| crystal | case | theory | remark | result |
|---|---|---|---|---|
| the gas-phase reaction GeMe3(dmae) → GeMe3 + dmae | dmae: 2-dimethylaminoethoxo | ωB97M(2)//PBE0-D3(BJ) | not checked against measurements | bond dissociation enthalpy at 298 K 397.8 kJ/mol |
| gas-phase reaction GeMe(NMe2)3 → GeMe(NMe2)2 + NMe2 | - | r2SCAN-D4//PBE0-D3(BJ) | not checked against measurements | bond dissociation enthalpy at 298 K 269.5 kJ/mol |
| gas-phase reaction Zr(CF3)(NMe2)3 → Zr(NMe2)3 + CF3 | - | r2SCAN-D4//PBE0-D3(BJ) | not checked against measurements | bond dissociation enthalpy at 298 K 314.6 kJ/mol |
| gas-phase reaction ZnMe(NMe2) → Zn(NMe2) + Me | - | ωB97M-V//PBE0-D3(BJ) | this method missed its lab check | bond dissociation enthalpy at 298 K 320.5 kJ/mol; Gibbs energy of reaction at 298 K and 1 bar 276 kJ/mol; Gibbs energy of reaction at 500 K and 1 bar 243 kJ/mol; Gibbs energy of reaction at 700 K and 1 bar 210 kJ/mol |
| gas-phase reaction ZnCl(OCH2CF3) → ZnCl + OCH2CF3 | - | PBE0-D3(BJ) | not checked against measurements | bond dissociation enthalpy at 298 K 340.7 kJ/mol; reaction entropy at 298 K and 1 bar 165 J/(mol K) |
| gas-phase reaction Zr(MeCp)(NEtMe)3 → Zr(MeCp)(NEtMe)2 + NEtMe | - | PBE0-D3(BJ) | not checked against measurements | bond dissociation enthalpy at 298 K 329.4 kJ/mol; reaction entropy at 298 K and 1 bar 216 J/(mol K) |
| gas-phase reaction La(NEt2)3 → La(NEt2)2 + NEt2 | - | ωB97M-V//PBE0-D3(BJ) | not checked against measurements | bond dissociation enthalpy at 298 K 345.4 kJ/mol; Gibbs energy of reaction at 298 K and 1 bar 286 kJ/mol; Gibbs energy of reaction at 500 K and 1 bar 243 kJ/mol; Gibbs energy of reaction at 700 K and 1 bar 201 kJ/mol |
| gas-phase reaction TiI(NMe2)3 → TiI(NMe2)2 + NMe2 | - | r2SCAN-D4//PBE0-D3(BJ) | not checked against measurements | bond dissociation enthalpy at 298 K 332.7 kJ/mol |